Ca2Pt2GaSn3 [#8], Ca_Pt (q = 0) (next to 3 Ca, 2 Ga and 4 Sn), 32-atom supercell by r2SCAN+SOC -> density of states within about 0.4 eV of the Fermi level 0.353 states/eV per atom
AgAs2 [#14] by r2SCAN meta-GGA -> calculated band gap 0.56 eV
Zr2AuAl3 [R-3m], neutral Al vacancy, 48-atom cell, from the pure elements by DFT (PBEsol) -> formation energy 2.68 eV
VB3 [#12] by r2SCAN meta-GGA -> density of states within about 0.4 eV of the Fermi level 0.178 states/eV per atom, shear modulus (Hill average) 252.9 GPa, Young's modulus (Hill average) 580.7 GPa, Poisson's ratio (Hill average) 0.148, longitudinal speed of sound in a polycrystal 11.67 km/s, transverse speed of sound in a polycrystal 7.503 km/s